First-principles data

According to HSE06-D3(BJ)//r²SCAN+rVV10, the reaction O-AlMeCl* + N2H4 → O-AlCl(NHNH2)* + CH4 (co-reactant's ligand exchange; following O-H* + AlMe2Cl → O-AlMeCl* + CH4; the grafted Al is bonded to one O and one OH of the surface) on α-cristobalite SiO2(101) with a single-silanol surface concentration of 4.9 × 10¹⁴ cm⁻² (1.63 nm² cell) has a computed gap of the thin slab with its surface states (before the step) of 6.39 eV, a highest occupied level of the slab (before the step, relative to vacuum) of -7.99 eV, a lowest unoccupied level of the slab (before the step, relative to vacuum) of -1.60 eV, a computed gap of the thin slab with its surface states (at the transition state) of 6.39 eV, a computed gap of the thin slab with its surface states (after the step, with any gaseous product gone) of 5.43 eV and a highest occupied level of the slab (after the step, with any gaseous product gone, relative to vacuum) of -7.09 eV. According to r²SCAN+rVV10, the etch step (*NH)2(*O)Si(OH) + HF(g) + H2O(g) → (*NH)2(*O)SiF + H2O(g) + H2O(g) (HF replacing OH, with H2O as the proton's relay) on amorphous Si2N2O surface with 1.7 NH2/nm², 3.4 OH/nm² and 3.4 NH/nm² (at the Si that starts bonded to O at 1.62, O at 1.66, N at 1.70 and N at 1.73 Å, whose 1.62 Å bond breaks, 1.18 nm² cell) (remark: one patch of a glass that a learned potential made; one site of one small amorphous model; the surface is metastable, as it has a lower form) has a computed gap of the thin slab with its surface states (before the step) of 4.44 eV. At the HSE06-D3(BJ)//r²SCAN+rVV10 level, the etch step (*Si)3Si(OH) + HBr(g) → (*Si)2SiBr(OH) + *SiH (HBr breaking the Si-Si back bond) on OH-terminated Si(111) (one OH per top-layer Si) (1.15 nm² cell) (remark: its k-points omit Γ, so the gap may be too wide) shows a computed gap of the thin slab with its surface states (before the step) of 1.74 eV, a highest occupied level of the slab (before the step, relative to vacuum) of -4.91 eV, a lowest unoccupied level of the slab (before the step, relative to vacuum) of -3.17 eV, a computed gap of the thin slab with its surface states (after the step, with any gaseous product gone) of 1.81 eV, a highest occupied level of the slab (after the step, with any gaseous product gone, relative to vacuum) of -5.30 eV and a lowest unoccupied level of the slab (after the step, with any gaseous product gone, relative to vacuum) of -3.48 eV. At the HSE06-D3(BJ)//r²SCAN+rVV10 level, the etch step *Ga + *NH + HF(g) + H2O(g) → *Ga-F + *NH-H + H2O(g) (HF splitting its H-F bond over Ga and NH, with H2O as the proton's relay) on GaN(10-10) surface with one terminal Ga-F bond per top-layer Ga and one terminal N-H bond per top-layer N (0.99 nm² cell) (remark: the saddle covers only a later part of the step) shows a computed gap of the thin slab with its surface states (at the transition state) of 3.85 eV. According to HSE06-D3(BJ)//r²SCAN+rVV10, the reaction N-H* + N-Ti(NH2)3* → (N)2Ti(NH2)2* + NH3 (condensation; following N-H* + TiCl4 → N-TiCl3* + HCl and then N-TiCl3* + NH3 → N-TiCl2(NH2)* + HCl and then N-TiCl2(NH2)* + NH3 → N-TiCl(NH2)2* + HCl and then N-TiCl(NH2)2* + NH3 → N-Ti(NH2)3* + HCl; the grafted Ti is bonded to one NH and one NH2 of the surface) on AlN(10-10) terminated by Al–NH2 and N–H groups (one per surface Al and N, respectively) (0.93 nm² cell) has a computed gap of the thin slab with its surface states (before the step) of 4.66 eV, a highest occupied level of the slab (before the step, relative to vacuum) of -5.95 eV, a lowest unoccupied level of the slab (before the step, relative to vacuum) of -1.29 eV, a computed gap of the thin slab with its surface states (at the transition state) of 4.64 eV, a computed gap of the thin slab with its surface states (after the step, with any gaseous product gone) of 3.86 eV and a highest occupied level of the slab (after the step, with any gaseous product gone, relative to vacuum) of -5.07 eV. According to HSE06-D3(BJ)//r²SCAN+rVV10, the etch step (*N)SiF3 + HF(g) → *NH + SiF4(g) (HF breaking the last Si-N back bond, with a neighbouring group of the surface as the proton's relay; once the site has reacted with 2 HF) on amorphous Si3N4 with 4.3 NH2 and 4.3 NH per nm² (at the Si that starts bonded to F at 1.58, F at 1.58, F at 1.58 and N at 1.67 Å, whose 1.67 Å bond breaks, 1.16 nm² cell) (remark: its edge-sharing tetrahedra may be unusually reactive; one patch of a glass that a learned potential made; one site of one small amorphous model; the surface is metastable, as it has a lower form) has a computed gap of the thin slab with its surface states (after the step, with any gaseous product gone) of 4.23 eV, a highest occupied level of the slab (after the step, with any gaseous product gone, relative to vacuum) of -5.14 eV and a lowest unoccupied level of the slab (after the step, with any gaseous product gone, relative to vacuum) of -0.91 eV. According to HSE06-D3(BJ)//r²SCAN+rVV10, the reaction SiHCl* → SiCl* + H* (decomposition of an adsorbed fragment; the group's H moves to a surface Ge atom that is two bonds from its site) bridging the two atoms of one dimer (Ge and Ge) on otherwise clean Si(001)-2×1, with its top layer of Ge (2.36 nm² cell) (remark: its k-points omit Γ, so the gap may be too wide) has a computed gap of the thin slab with its surface states (before the step) of 1.07 eV, a highest occupied level of the slab (before the step, relative to vacuum) of -5.27 eV, a lowest unoccupied level of the slab (before the step, relative to vacuum) of -4.20 eV, a computed gap of the thin slab with its surface states (at the transition state) of 0.96 eV and a computed gap of the thin slab with its surface states (with the products adsorbed) of 0.73 eV. At the r²SCAN+rVV10 level, the reaction O-H* + O-ZrCl3* → (O)2ZrCl2* + HCl (later ligand exchange; following O-H* + ZrCl4 → O-ZrCl3* + HCl; the grafted Zr is bonded to two O and one OH of the surface) on hydroxylated m-HfO2(-111) with 2.3 terminal and 2.3 bridging OH per nm² (1.31 nm² cell) shows a computed gap of the thin slab with its surface states (before the step) of 4.74 eV, a computed gap of the thin slab with its surface states (at the transition state) of 4.49 eV and a computed gap of the thin slab with its surface states (after the step, with any gaseous product gone) of 4.27 eV.